According to GGA-PBEsol, W_Co at the Si-terminated CoSi₂(111)/Ru(0001) coincidence interface (one impurity atom per 0.86 nm², near-coincidence match of 7:13 surface cells, in-plane rotation 5.2°, misfit accommodated by straining the ruthenium 2% and 2%) (remark: not checked against measurements; an idealized interface, with no sites tried inside the Ru) has a segregation energy from its most stable form, off the lattice sites beside an empty Co site, in bulk CoSi2 (negative if bound) (most stable site) of -1.90 eV.
At the r²SCAN level, W substituted on the Co sublattice at the Si-terminated CoSi₂(111) ‖ Ta-terminated WC-type TaN(0001) coincidence interface (solute replacing Co, d = 1.5 Å from the interface plane, solute density 1/0.86 nm⁻², coincidence cell 7:12, twist 10.9°, ε(TaN) = -2.2%, -2.2%) (remark: not checked against measurements; an idealized interface, with no sites tried inside the TaN) shows a segregation energy from its most stable form, off the lattice sites beside an empty Co site, in bulk CoSi2 (negative if bound) of -1.73 eV.